α-AlF3(01-12) with one added AlF3 unit, ligand transfer F* + HI → I* + HF, which hands I to the added Al atom (originally bonded to 5 F), 1.92 nm² cell by transition-state theory on ωB97M-V//r2SCAN+rVV10 (remark: r2SCAN+rVV10 missed its lab check on barriers; the barrier may be largely the molecule's release from another site) -> log10 of the pseudo-first-order rate constant in s⁻¹ per free site, from the gas at 1 Torr and 150 °C -8.1, log10 of the pseudo-first-order rate constant in s⁻¹ per free site, from the gas at 1 Torr and 250 °C -6.1, log10 of the pseudo-first-order rate constant in s⁻¹ per free site, from the gas at 1 Torr and 350 °C -4.8, lg(k/s⁻¹) at 150 °C, reactant already adsorbed -6.7, lg(k/s⁻¹) at 250 °C, reactant already adsorbed -3.1, lg(k/s⁻¹) at 350 °C, reactant already adsorbed -0.6
α-cristobalite SiO₂(101) with 4.9 × 10¹⁴ NH₂ cm⁻², etch step (*O)SiF3 + Cl2(g) → *OCl + SiClF3(g) (Cl2 breaking the last Si-O back bond; once the site has reacted with 2 HF), 1.63 nm² supercell by transition-state theory on HSE06-D3(BJ)//r2SCAN+rVV10 with a ωB97M-V cluster correction (remark: r2SCAN+rVV10 missed its lab check on barriers; a lower path may exist; the surface is metastable, as it has a lower form) -> common logarithm of the rate in s⁻¹ per empty site for crossing the barrier from the gas at 1 Torr and 25 °C -54.8, common logarithm of the rate in s⁻¹ per empty site for crossing the barrier from the gas at 1 Torr and 250 °C -30.5, common logarithm of the rate in s⁻¹ per empty site for crossing the barrier from the gas at 1 Torr and 600 °C -17.4, log10 of the rate constant in s⁻¹ for passage from the adsorbed state through the TS at 25 °C -50.7, log10 of the rate constant in s⁻¹ for passage from the adsorbed state through the TS at 250 °C -23.7, log10 of the rate constant in s⁻¹ for passage from the adsorbed state through the TS at 600 °C -9.4
H-covered Si(111) with one adatom bound to each topmost Si, etch step H2O2(g) → H2O (near the surface, with no covalent bond to it) + O (on a further Si), with the surface's Si-Si parted, and Si-H formed (the first reaction of H2O2 near the Si-Si back bond of (*Si)3Si(OH)), 1.15 nm² supercell by transition-state theory on HSE06-D3(BJ)//r2SCAN+rVV10 (remark: r2SCAN+rVV10 missed its lab check on barriers; another bond may react more easily) -> common logarithm of the rate in s⁻¹ per empty site for crossing the barrier from the gas at 1 Torr and 25 °C -12.7, common logarithm of the rate in s⁻¹ per empty site for crossing the barrier from the gas at 1 Torr and 250 °C -6.5, common logarithm of the rate in s⁻¹ per empty site for crossing the barrier from the gas at 1 Torr and 600 °C -3.0, log10 of the rate constant in s⁻¹ for passage from the adsorbed state through the TS at 25 °C -7.7, log10 of the rate constant in s⁻¹ for passage from the adsorbed state through the TS at 250 °C 0.9, log10 of the rate constant in s⁻¹ for passage from the adsorbed state through the TS at 600 °C 5.6
clean (111)A surface of InP with 2×2 reconstruction, reaction Si2H6(g) → SiH3* + SiH3* (dissociative adsorption; SiH3 goes to the In atom and SiH3 to the P atom) at two bonded surface atoms (bare In and bare P), surface cell area 1.80 nm² by transition-state theory on rev-vdW-DF2//r2SCAN+rVV10 (remark: r2SCAN+rVV10 missed its lab check on barriers) -> lg(r/s⁻¹) per free surface site, gas → TS, 1 Torr, 400 °C -6.2, lg(r/s⁻¹) per free surface site, gas → TS, 1 Torr, 550 °C -4.7, lg(r/s⁻¹) per free surface site, gas → TS, 1 Torr, 700 °C -3.7, common logarithm of the rate constant in s⁻¹ for the adsorbed reactant to cross the barrier at 400 °C 1.9, common logarithm of the rate constant in s⁻¹ for the adsorbed reactant to cross the barrier at 550 °C 3.7, common logarithm of the rate constant in s⁻¹ for the adsorbed reactant to cross the barrier at 700 °C 5.0
hydroxylated rutile-phase SnO₂(110) bearing 4.7 terminal and 4.7 bridging OH groups per nm², reaction O-In(NMe2)2* + H2O → O-In(NMe2)(OH)* + HNMe2 (co-reactant's ligand exchange; following O-H* + In(NMe2)3 → O-In(NMe2)2* + HNMe2; the grafted In is bonded to one O and one OH of the surface), surface cell area 1.29 nm² by transition-state theory on HSE06-D3(BJ)//r2SCAN+rVV10 (remark: r2SCAN+rVV10 missed its lab check on barriers; sensitive to the slab's thickness; the products lie above the transition state; the starting fragment isn't quite the equation's) -> lg(r/s⁻¹) per free surface site, gas → TS, 1 Torr, 400 °C 4.7, common logarithm of the rate constant in s⁻¹ for the adsorbed reactant to cross the barrier at 100 °C 7.1, common logarithm of the rate constant in s⁻¹ for the adsorbed reactant to cross the barrier at 200 °C 8.4, common logarithm of the rate constant in s⁻¹ for the adsorbed reactant to cross the barrier at 300 °C 9.2, common logarithm of the rate constant in s⁻¹ for the adsorbed reactant to cross the barrier at 400 °C 9.8
SnF4(001), ligand transfer F* + TiCl4 → Cl* + TiFCl3, which hands Cl to a top Sn atom (originally bonded to 6 F; already with 2 Cl in place of as many F), 1.65 nm² cell by transition-state theory on ωB97M-V//r2SCAN+rVV10 (remark: r2SCAN+rVV10 missed its lab check on barriers; a higher saddle may lie on the way; a lower path may exist) -> log10 of the pseudo-first-order rate constant in s⁻¹ per free site, from the gas at 1 Torr and 150 °C -7.2, log10 of the pseudo-first-order rate constant in s⁻¹ per free site, from the gas at 1 Torr and 250 °C -5.9, log10 of the pseudo-first-order rate constant in s⁻¹ per free site, from the gas at 1 Torr and 350 °C -5.0, lg(k/s⁻¹) at 150 °C, reactant already adsorbed -0.1, lg(k/s⁻¹) at 250 °C, reactant already adsorbed 2.0, lg(k/s⁻¹) at 350 °C, reactant already adsorbed 3.5
YF3(010), ligand transfer F* + Si(CH3)4 → CH3* + SiF(CH3)3, which hands CH3 to a top Y atom (originally bonded to 8 F), 1.66 nm² cell by transition-state theory on r2SCAN+rVV10 (remark: this method missed its lab check on barriers) -> log10 of the pseudo-first-order rate constant in s⁻¹ per free site, from the gas at 1 Torr and 150 °C -22.0, log10 of the pseudo-first-order rate constant in s⁻¹ per free site, from the gas at 1 Torr and 250 °C -17.7, log10 of the pseudo-first-order rate constant in s⁻¹ per free site, from the gas at 1 Torr and 350 °C -14.8, lg(k/s⁻¹) at 150 °C, reactant already adsorbed -15.5, lg(k/s⁻¹) at 250 °C, reactant already adsorbed -10.4, lg(k/s⁻¹) at 350 °C, reactant already adsorbed -6.9
2×1-reconstructed Ge(100) with OH and H sharing each dimer and no alternation of the OH side along the row, reaction O-H* + SiH2Cl2 → O-SiH2Cl* + HCl (first ligand exchange), surface cell area 1.28 nm² by transition-state theory on r2SCAN+rVV10 (remark: this method missed its lab check on barriers) -> lg(r/s⁻¹) per free surface site, gas → TS, 1 Torr, 100 °C 3.8, lg(r/s⁻¹) per free surface site, gas → TS, 1 Torr, 200 °C 3.1, lg(r/s⁻¹) per free surface site, gas → TS, 1 Torr, 300 °C 2.7, lg(r/s⁻¹) per free surface site, gas → TS, 1 Torr, 400 °C 2.4, common logarithm of the rate constant in s⁻¹ for the adsorbed reactant to cross the barrier at 100 °C 9.6, common logarithm of the rate constant in s⁻¹ for the adsorbed reactant to cross the barrier at 200 °C 10.2
Si₀.₅Ge₀.₅ (001) 2x1, clean, fully strained to Si, in-plane strain −2.0%, reaction AsH3(g) → AsH2* + H* (dissociative adsorption; AsH2 goes to the Si atom and H to the Ge atom) at the two atoms of one dimer (bare Si and bare Ge), surface cell area 2.36 nm² by transition-state theory on rev-vdW-DF2//r2SCAN+rVV10 (remark: r2SCAN+rVV10 missed its lab check on barriers; one random arrangement of the alloy) -> lg(r/s⁻¹) per free surface site, gas → TS, 1 Torr, 400 °C 2.6, lg(r/s⁻¹) per free surface site, gas → TS, 1 Torr, 600 °C 2.6, lg(r/s⁻¹) per free surface site, gas → TS, 1 Torr, 800 °C 2.6, lg(r/s⁻¹) per free surface site, gas → TS, 1 Torr, 1000 °C 2.6, common logarithm of the rate constant in s⁻¹ for the adsorbed reactant to cross the barrier at 400 °C 7.8, common logarithm of the rate constant in s⁻¹ for the adsorbed reactant to cross the barrier at 600 °C 8.8
amorphous HfO2 with 6.7 F per nm², ligand transfer F* + B(CH3)3 → CH3* + BF(CH3)2, which hands CH3 to a top Hf atom (originally bonded to 5 F and 1 O), 1.19 nm² cell by transition-state theory on HSE06-D3(BJ)//r2SCAN+rVV10 (remark: r2SCAN+rVV10 missed its lab check on barriers; a lower path may exist; one patch of a glass that a learned potential made; the products lie above the transition state; the surface is metastable, as it has a lower form) -> log10 of the pseudo-first-order rate constant in s⁻¹ per free site, from the gas at 1 Torr and 150 °C -5.6, log10 of the pseudo-first-order rate constant in s⁻¹ per free site, from the gas at 1 Torr and 250 °C -4.6, log10 of the pseudo-first-order rate constant in s⁻¹ per free site, from the gas at 1 Torr and 350 °C -3.8, lg(k/s⁻¹) at 150 °C, reactant already adsorbed 0.7, lg(k/s⁻¹) at 250 °C, reactant already adsorbed 3.1, lg(k/s⁻¹) at 350 °C, reactant already adsorbed 4.8
hydrogen-terminated 4H-SiC(112̄0) surface, reaction Al(CH3)3(g) + H* → Al(CH3)2* + CH4(g) (exchange with a surface group; the two bonds swap partners) at a surface Si atom, 1.07 nm² surface cell by transition-state theory on HSE06-D3(BJ)//r2SCAN+rVV10 with a CCSD(T) cluster correction (remark: not checked against measurements) -> log_10 r for barrier crossing from the gas phase (r in s⁻¹ per unoccupied site, p = 1 Torr, T = 1100 °C) -3.6, log_10 r for barrier crossing from the gas phase (r in s⁻¹ per unoccupied site, p = 1 Torr, T = 1350 °C) -2.8, log_10 r for barrier crossing from the gas phase (r in s⁻¹ per unoccupied site, p = 1 Torr, T = 1600 °C) -2.2, lg(k/s⁻¹) for passage over the barrier from the adsorbed state at 1100 °C 5.4, lg(k/s⁻¹) for passage over the barrier from the adsorbed state at 1350 °C 6.4, lg(k/s⁻¹) for passage over the barrier from the adsorbed state at 1600 °C 7.2
diamond(111) bearing one H atom on each of its top C atoms, etch step (*C)3CH + CF3(g) → (*C)3C• + CHF3(g) (CF3• taking H), 0.88 nm² supercell by transition-state theory on rev-vdW-DF2//r2SCAN+rVV10 (remark: r2SCAN+rVV10 missed its lab check on barriers; semilocal DFT tends to lower or remove radicals' barriers) -> common logarithm of the rate in s⁻¹ per empty site for crossing the barrier from the gas at 1 Torr and 25 °C 4.7, common logarithm of the rate in s⁻¹ per empty site for crossing the barrier from the gas at 1 Torr and 250 °C 3.7, common logarithm of the rate in s⁻¹ per empty site for crossing the barrier from the gas at 1 Torr and 600 °C 3.4